MnFe2ZnC in P4/mmm was studied in r2SCAN meta-GGA, where its E_f equals 0.04 eV/atom.